Computed values

FeY$_{2}$Br$_{2}$ [P-3m1] was studied in r²SCAN+rVV10, where its net magnetization equals 0.08 μB/atom.

Within r²SCAN+rVV10, ThI2F2 [I-42d] is found to have a net magnetization of 0.00 μB/atom.

Within PBE, Ba2Al5 [Cmcm] is found to have a net magnetization of 0.00 μB/atom.

SnScLi [F-43m] was studied in PBE, where its net magnetization equals 0.00 μB/atom.